Calculated properties

MgSiN2(010) (Pna21)/BiGaO3(010) (Pcca) stack, coincidence cell 2 by r2SCAN+rVV10 with HSE06 band edges → barrier height for holes going from MgSiN2 to BiGaO3 0.835 eV, barrier height for electrons going from BiGaO3 to MgSiN2 3.48 eV
Im-3m Na(110) on Imma BaAg2(011) by r2SCAN+rVV10 → separation work 0.617 J/m², minimum atom–atom distance between film and substrate 3.04 angstrom, work function difference (Na minus BaAg2) 0.674 eV
R-3m PdCoO2(0001) on Fm-3m ZrN(100), fit 2 by r2SCAN+rVV10 → separation work 4.58 J/m², minimum atom–atom distance between film and substrate 2.12 angstrom, work function difference (PdCoO2 minus ZrN) 5.70 eV
I41/a SrZnF4(001) on P4/nmm Ba2OTe(001) by r2SCAN+rVV10 → separation work 0.475 J/m², minimum atom–atom distance between film and substrate 2.66 angstrom, interfacial dipole -0.0356 eV